Simulation summary

With HSE06 ΔSCF on r²SCAN+rVV10 geometries, we obtain for a C atom (in C4H12NSi; bonded to 3 H and Si; one of 2 alike) of the adsorbed product of the step O-H* + SiMe2(NMe2)2 → O-SiMe2(NMe2)* + HNMe2 on α-cristobalite SiO2(101) with 4.9 single silanols per nm² (coverage 0.61 per nm²) (remark: not checked against measurements; the product may have lower forms) a core-level C 1s binding-energy shift (relative to C bonded to 3 H and Si in gaseous SiMe2(NMe2)2) of 0.50 eV.

Calculations on a C atom (in C8H10O2Ru; bonded to 3 C and Ru; one of 2 alike) of the adsorbed product of the step Ru(dmbd)(CO)3 → Ru(dmbd)(CO)2* + CO* (dmbd = 2,3-dimethylbutadiene) on bare TiN (100) substrate (at a coverage of 0.86/nm²) with RPBE ΔSCF on r²SCAN+rVV10 geometries (remark: not checked against measurements; the product may have lower forms; a charge-transfer final state, so the main line may lie higher) yield a core-level C 1s binding-energy shift (relative to C bonded to 3 C and Ru in gaseous Ru(dmbd)(CO)3, after adding the adsorbate-free surface's work function) of -3.28 eV.

With RPBE ΔSCF on r²SCAN+rVV10 geometries, we obtain for a C atom (bonded to 3 H and C; one of 2 alike) of intact adsorbed tricarbonyl(2,3-dimethylbutadiene)ruthenium on bare Ru(0001) (coverage 0.99 per nm²) (remark: not checked against measurements; at best metastable, as a reacted form is lower; the hole is probably overscreened in this small cell; a charge-transfer final state, so the main line may lie higher) a core-level C 1s binding-energy shift (relative to C bonded to 3 H and C in gaseous Ru(dmbd)(CO)3, after adding the adsorbate-free surface's work function) of -0.93 eV.

With PBEsol ΔSCF on r²SCAN+rVV10 geometries, we obtain for a C atom (bonded to 3 H and C) of intact adsorbed Si(nPr)Cl3 on hydroxylated monoclinic HfO2(-111), with 2.3 terminal OH and 2.3 bridging OH per nm² (coverage 0.76 per nm²) (remark: not checked against measurements; at best metastable, as a reacted form is lower) a core-level C 1s binding-energy shift (relative to C bonded to 3 H and C in gaseous Si(nPr)Cl3) of -0.89 eV.

With PBEsol ΔSCF on HSE06 geometries, we obtain for a C atom (bonded to 4 Si at 1.88 to 1.90 Å; 1.5 Å into the 4H-SiC from the interface at the Si face (0001) of 4H-SiC) in a stack of Al$_{2}$O$_{3}$ layer on the 4H-SiC(0001) surface (remark: atoms' shifts narrowly missed their lab check; one small model of the interface) a core-level C 1s binding-energy shift (relative to the mean line inside the 4H-SiC) of -0.07 eV, an initial-state part of the C 1s shift (relative to the mean line inside the 4H-SiC) of -0.24 eV and a final-state (screening) part of the C 1s shift (relative to the mean line inside the 4H-SiC) of 0.17 eV.

Calculations on a C atom (in C4H10AlO; bonded to 3 H and Al) of reacted AlMe2(OiPr) (split into C4H10AlO (on Mo and O) and CH3 (on Mo)) on Mo(110)-(2×1) with 0.5 ML of O in threefold hollow sites (at a coverage of 0.89/nm²) with r²SCAN ΔSCF on r²SCAN+rVV10 geometries (remark: not checked against measurements; other products may be lower; the hole is probably overscreened in this small cell) yield a core-level C 1s binding-energy shift (relative to C bonded to 3 H and Al in gaseous AlMe2(OiPr), after adding the adsorbate-free surface's work function) of -0.16 eV and a final-state (screening) part of the C 1s shift (relative to C bonded to 3 H and Al in gaseous AlMe2(OiPr), after adding the adsorbate-free surface's work function) of -1.39 eV.

With RPBE ΔSCF on r²SCAN+rVV10 geometries, we obtain for a C atom (in C14H17Ru; bonded to 2 H and 2 C; one of 2 alike) of the adsorbed product of the step Ru(EtCp)2 → C14H17Ru* + H* (Ru(EtCp)2 dissociates at a C-H bond of an ethyl's CH3) on uncovered (111) face of iridium (at a coverage of 0.98/nm²) (remark: not checked against measurements; the product may have lower forms) a core-level C 1s binding-energy shift (relative to C bonded to 2 H and 2 C in gaseous Ru(EtCp)2, after adding the adsorbate-free surface's work function) of -0.54 eV.

With PBEsol ΔSCF on r²SCAN+rVV10 geometries, we obtain for a C atom (in C4H15HfN4; bonded to 3 H and N; one of 4 alike) of the adsorbed product of the step N-Hf(NMe2)3* + N2H4 → N-Hf(NMe2)2(NHNH2)* + HNMe2 (earlier: Hf(NMe2)4 binds at N-H and loses NMe2 as HNMe2) on β-Si3N4(0001) with 6.0 NH2 and 6.0 NH per nm² (coverage 0.67 per nm²) (remark: not checked against measurements; the product may have lower forms) a core-level C 1s binding-energy shift (relative to C bonded to 3 H and N in gaseous Hf(NMe2)4) of -1.74 eV.

Calculations on a pair made of a C dopant on an O site and a C dopant on an O site in β-Ga$_{2}$O$_{3}$ (C2/m, #12) (charge -2, on the O site with 3 Ga at 1.84 to 1.94 Å, atom: C with 1 C at 1.58 Å and 3 Ga at 1.91 to 1.96 Å, part of the defect) with HSE06 ΔSCF on r²SCAN geometries (remark: such values missed their lab check) yield a core-level C 1s binding-energy shift (relative to interstitial C at charge +4) of -11.06 eV.

With r²SCAN ΔSCF on r²SCAN+rVV10 geometries, we obtain for a C atom (in C5H5; bonded to H and 2 C, and to Ru of the surface; one of 5 alike) of reacted MgCp2 (split into C5H5Mg (on Al and Ru) and C5H5 (on Ru)) on bare RuAl (110) substrate (at a coverage of 1.00/nm²) (remark: not checked against measurements; other products may be lower) a core-level C 1s binding-energy shift (relative to C bonded to H, 2 C and Mg in gaseous MgCp2, after adding the adsorbate-free surface's work function) of -0.89 eV, an initial-state part of the C 1s shift (relative to C bonded to H, 2 C and Mg in gaseous MgCp2, after adding the adsorbate-free surface's work function) of 1.65 eV and a final-state (screening) part of the C 1s shift (relative to C bonded to H, 2 C and Mg in gaseous MgCp2, after adding the adsorbate-free surface's work function) of -2.54 eV.

With r²SCAN ΔSCF on r²SCAN+rVV10 geometries, we obtain for a C atom (in CH3In; bonded to 3 H and In) of reacted InMe3 (split into CH3In (on Si) and 2 × CH3 (on Si)) on H-terminated Si(100)-(2×1) (one H per dimer atom) (at a coverage of 0.85/nm²) (remark: not checked against measurements; other products may be lower) a core-level C 1s binding-energy shift (relative to C bonded to 3 H and In in gaseous InMe3) of -1.03 eV, an initial-state part of the C 1s shift (relative to C bonded to 3 H and In in gaseous InMe3) of 0.80 eV and a final-state (screening) part of the C 1s shift (relative to C bonded to 3 H and In in gaseous InMe3) of -1.83 eV.

Calculations on a C atom (bonded to 2 O at 1.37 to 1.39 Å and 2 Si at 1.90 to 1.92 Å; bonded to the added O; 0.5 Å into the 4H-SiC from the interface at the C face (000-1) of 4H-SiC) at interstitial O (charge 0; 0.5 Å into the 4H-SiC from the interface at the C face (000-1) of 4H-SiC) in a stack of SiO$_{2}$/4H-SiC structure (polar faces) after nitridation with PBEsol ΔSCF on HSE06 geometries (remark: atoms' shifts narrowly missed their lab check; one small model of the interface; a lower structure may be missing) yield a core-level C 1s binding-energy shift (relative to the mean line inside the 4H-SiC without the defect) of 3.67 eV, an initial-state part of the C 1s shift (relative to the mean line inside the 4H-SiC without the defect) of 3.01 eV and a final-state (screening) part of the C 1s shift (relative to the mean line inside the 4H-SiC without the defect) of 0.66 eV.